{"formula": "Sn3SSe3Te2", "sg": "P3m1", "case": "P3m1 order with 0% unlike pairs", "xc": "HSE06+D3(BJ)", "remark": "doubtful: it includes the strain energy of another functional's geometry", "energy relative to the P3m1 order with 25% unlike pairs [meV/atom]": -1.293}
{"formula": "Ga2PSb", "sg": "P3m1", "case": "P3m1 order with 50% unlike pairs", "xc": "SevenNet-0 (machine-learned potential)", "energy relative to the P3m1 order with 25% unlike pairs [meV/atom]": 1.935}
{"formula": "Cd5Hg3S8", "sg": "P3m1", "case": "P3m1 order with 38% unlike pairs", "xc": "DFT-HSE06", "remark": "doubtful: it includes the strain energy of another functional's geometry", "energy relative to the P3m1 order with 25% unlike pairs [meV/atom]": 0.253}
{"formula": "AlGaN2", "sg": "P3m1", "case": "P3m1 order with 38% unlike pairs", "xc": "DFT-r2SCAN", "energy relative to the P3m1 order with 25% unlike pairs [meV/atom]": 0.317}
{"formula": "Sc2BiSb", "sg": "P63/mmc", "xc": "r2SCAN-L", "remark": "doubtful: it includes the strain energy of another functional's geometry", "energy relative to the P3m1 order with 25% unlike pairs [meV/atom]": -7.135}